Calculated properties

We ran LDA on a sheet of FeI2 in P-3m1 (3 layers) (remark: not the ground state) and found that its electronic DOS in a window of about ±0.2 eV centered on the Fermi energy is 1.296 states/eV per atom, its spin polarisation in the vicinity of the Fermi level is -99.23 % and its largest atomic spin magnetic moment is 3.450 μ_B.
When a slab cut parallel to the (001) plane of C1 Hf1 (~14 Å thick) is calculated with LDA, the electronic DOS in a window of about ±0.2 eV centered on the Fermi energy is 0.129 states/eV per atom.
We ran PBE+D3(BJ) on the (10-10) surface of Cu2Al3 in P-3m1 (7.2 Å film) (remark: doubtful: the k-mesh, or the interpolation on it, may be too coarse) and found that its electronic DOS in a window of about ±0.2 eV centered on the Fermi energy is 0.408 states/eV per atom.
When a sheet of TaAsCl in R3m (3 layers) is calculated with LDA, the electronic DOS in a window of about ±0.2 eV centered on the Fermi energy is 0.516 states/eV per atom.
When the (100) facet of Mn1 Mo1 in Cmmm, no. 65 (9.3 Å thin film) is calculated with PBE, the electronic DOS in a window of about ±0.2 eV centered on the Fermi energy is 0.991 states/eV per atom, the spin polarisation in the vicinity of the Fermi level is -2.56 % and the largest atomic spin magnetic moment is 3.568 μ_B.
When NiCuSe2S2 in P2/m is calculated with PBEsol, the electronic DOS in a window of about ±0.2 eV centered on the Fermi energy is 0.542 states/eV per atom, the shear modulus (VRH average) is 31.76 GPa and the Hill-averaged Young's modulus is 85.96 GPa.
When the (010) surface of NbW in Cmme (4.6 Å film) is calculated with WC, the electronic DOS in a window of about ±0.2 eV centered on the Fermi energy is 1.204 states/eV per atom.
When the (010) facet of ordered Ta₀.₄Nb₀.₆N in Amm2, no. 38 (14.8 Å thin film) is calculated with PBE, the electronic DOS in a window of about ±0.2 eV centered on the Fermi energy is 0.348 states/eV per atom.
We ran PBEsol on the (100) surface of PtNiGe in I-4m2 (7.7 Å film) and found that its electronic DOS in a window of about ±0.2 eV centered on the Fermi energy is 0.736 states/eV per atom.
When the (100) surface of WTiO4 in I-4m2 (7.9 Å film) is calculated with r2SCAN (remark: doubtful), the electronic DOS in a window of about ±0.2 eV centered on the Fermi energy is 0.139 states/eV per atom.
When the (110) facet of Co1 Fe1 Mn1 Ni1 in Pmm2, no. 25 (4.0 Å thin film) is calculated with PBEsol (remark: doubtful), the electronic DOS in a window of about ±0.2 eV centered on the Fermi energy is 1.070 states/eV per atom.
We ran optB86b-vdW on the (11-20) facet of theta-TaN in P-6m2, no. 187 (7.3 Å thin film) and found that its electronic DOS in a window of about ±0.2 eV centered on the Fermi energy is 0.531 states/eV per atom.
When the (100) facet of Si1 Ti1 in Cmmm, no. 65 (5.4 Å thin film) is calculated with r2SCAN, the electronic DOS in a window of about ±0.2 eV centered on the Fermi energy is 0.747 states/eV per atom.
When the (001) facet of Mo1 Si1 in P2₁3, no. 198 (4.8 Å thin film) is calculated with optB86b-vdW, the electronic DOS in a window of about ±0.2 eV centered on the Fermi energy is 0.685 states/eV per atom.
When the (001) surface of FeB4 in Pnnm (7.5 Å film) is calculated with LDA (remark: doubtful), the electronic DOS in a window of about ±0.2 eV centered on the Fermi energy is 0.480 states/eV per atom.
When MoFe2B4 in Immm is calculated with r2SCAN, the electronic DOS in a window of about ±0.2 eV centered on the Fermi energy is 0.402 states/eV per atom, the spin polarisation in the vicinity of the Fermi level is -44.58 % and the largest atomic spin magnetic moment is 1.185 μ_B.